bare Ru(0001), reaction Ru(tmm)(CO)3 → C7H5O3Ru* + H* (by C-H scission; Ru(tmm)(CO)3 = tricarbonyl(trimethylenemethane)ruthenium) at a full inhibitor layer of 3-hexyne (bound by hexyne → C6H9* + ½ H2; 3.2 per nm²), less one molecule per cell,, 1.57 nm² cell by rev-vdW-DF2//r²SCAN+rVV10 (remark: not checked against measurements) => ΔE‡ relative to the separated reactants 0.92 eV, activation barrier relative to the adsorbed state 1.31 eV, change in transition-state energy due to the inhibitor (inhibited − uninhibited, most favorable site on each) 3.95 eV, ΔE_rxn (separated reactants → adsorbed products) 0.36 eV
amorphous SiO2 with 4.1 OH/nm², reaction O-H* + Ru(EtCp)(dmpd) → O-Ru(EtCp)* + Hdmpd (Ru(EtCp)(dmpd) = (2,4-dimethylpentadienyl)(ethylcyclopentadienyl)ruthenium) at a full inhibitor layer of bis(dimethylamino)dimethylsilane (bound by SiMe2(NMe2)2 + H* → SiC4H12N* + C2H7N; 2.1 per nm²), slab cell with a surface area of 1.45 nm² by optB88-vdW//r²SCAN+rVV10 (remark: not checked against measurements; one patch of a glass that a learned potential made; the slab has a lower form) => ΔE‡ relative to the separated reactants 0.17 eV, activation barrier relative to the adsorbed state 1.28 eV, change in transition-state energy due to the inhibitor (inhibited − uninhibited, most favorable site on each) 1.00 eV, ΔE_rxn (separated reactants → adsorbed products) -0.11 eV, energy of the separated products relative to the separated reactants 1.52 eV
amorphous HfO2 with 6.7 OH per nm², reaction O-H* + HfCp(NMe2)3 → O-Hf(C5H5)(NMe2)2* + HNMe2 (HfCp(NMe2)3 = (cyclopentadienyl)tris(dimethylamido)hafnium) at a full inhibitor layer of butylamine (bound by BuNH2 + OH* → C4H10N* + H2O; 4.2 per nm²), 1.19 nm² cell by optB88-vdW//r²SCAN+rVV10 (remark: not checked against measurements; a higher saddle may lie on the way; from a constrained structure, not a true saddle; one patch of a glass that a learned potential made; the true top may be higher) => ΔE‡ relative to the separated reactants 2.03 eV, activation barrier relative to the adsorbed state 3.15 eV, change in transition-state energy due to the inhibitor (inhibited − uninhibited, most favorable site on each) 3.76 eV
amorphous Al2O3 with 7.2 OH/nm², reaction O-H* + MoO2Cl2 → O-MoO2Cl* + HCl at a full inhibitor layer of butylphosphonic acid (bound by BuPO3H2 + OH* → PC4H10O3* + H2O; 5.4 per nm²), less one molecule per cell,, slab cell with a surface area of 1.11 nm² by rev-vdW-DF2//r²SCAN+rVV10 (remark: not checked against measurements; a higher saddle may lie on the way; one patch of a glass that a learned potential made; the reference layer relaxed to a lower form; the slab has a lower form) => ΔE‡ relative to the separated reactants 0.08 eV, activation barrier relative to the adsorbed state 0.97 eV
amorphous Si3N4, surface groups: 4.3 NH2/nm² + 4.3 NH/nm², reaction [C2H3O2]* + Ru(EtCp)(NC4H4) → EtCp* + [C2H3O2]Ru(NC4H4) (Ru(EtCp)(NC4H4) = (ethylcyclopentadienyl)(pyrrolyl)ruthenium) at a full inhibitor layer of acetic acid (bound by AcOH + NH2* → C2H3O2* + NH3; 4.3 per nm²), less one molecule per cell,, slab cell with a surface area of 1.16 nm² by HSE06-D3(BJ)//r²SCAN+rVV10 (remark: not checked against measurements; from a constrained structure, not a true saddle; its edge-sharing tetrahedra may be unusually reactive; one patch of a glass that a learned potential made; the slab has a lower form) => ΔE‡ relative to the separated reactants 4.29 eV, activation barrier relative to the adsorbed state 5.35 eV
Cu (111), bare, reaction Hf(NMe2)4 → Hf(NMe2)3* + NMe2* (Hf(NMe2)4 = tetrakis(dimethylamido)hafnium) at a full inhibitor layer of trichloro(propyl)silane (bound by Si(nPr)Cl3 → SiC3H7Cl2* + Cl*; 2.0 per nm²), slab cell with a surface area of 1.48 nm² by optB88-vdW//r²SCAN+rVV10 (remark: not checked against measurements; the inhibitors move aside, over an unknown barrier) => ΔE‡ relative to the separated reactants -0.26 eV, activation barrier relative to the adsorbed state 0.67 eV, ΔE_rxn (separated reactants → adsorbed products) -0.86 eV
W (110), bare, reaction Hf(MeCp)2Me(OMe) → C14H19HfO* + H* (by C-H scission; Hf(MeCp)2Me(OMe) = methoxo(methyl)bis(methylcyclopentadienyl)hafnium) at a full inhibitor layer of trimethoxy(propyl)silane (bound by Si(nPr)(OMe)3 → SiC5H13O2* + CH2O* + ½ H2; 2.0 per nm²), slab cell with a surface area of 1.48 nm² by r²SCAN+rVV10 (remark: not checked against measurements; the reference layer relaxed to a lower form) => ΔE‡ relative to the separated reactants 0.89 eV, activation barrier relative to the adsorbed state 2.00 eV, change in transition-state energy due to the inhibitor (inhibited − uninhibited, most favorable site on each) 3.83 eV
borophosphosilicate glass with three B and two P to 14 Si (modelled as Si28B6P4O75), reaction P=O + H2O → P(OH)-OH of one molecule with one P=O bond, at one 1.46 Å bond picked for a low product, with the attacked P bonded to 4 O, and the double bond's O to 1 P by rev-vdW-DF2 on r²SCAN+rVV10 geometries (remark: barely checked against measurements; the glass is a bond-switching model; probably about 0.2 eV too low, to judge by coupled cluster on molecules) => TS energy (relative to the isolated molecule and bare glass) 1.51 eV